{"formula": "VOF3", "sg": "P21/c", "xc": "HISS", "calculated minimum direct energy gap [eV]": 6.397}
{"formula": "SrCaSb2O2Se3", "sg": "Cm", "xc": "OFR2", "direction-averaged hole mass m_h (harmonic mean) [m_0]": 0.285}
{"formula": "Nb6RuAu", "sg": "Pm-3", "case": "neutral Nb vacancy (V_Nb), 32-atom supercell", "xc": "hybrid DFT (HSE06)", "electronic density of states near the Fermi level (within about 0.4 eV) [states/eV per atom]": 0.608}
{"formula": "MnCo3", "sg": "P-6m2", "xc": "MEAM (force field)", "V/N [Å3/atom]": 11.3}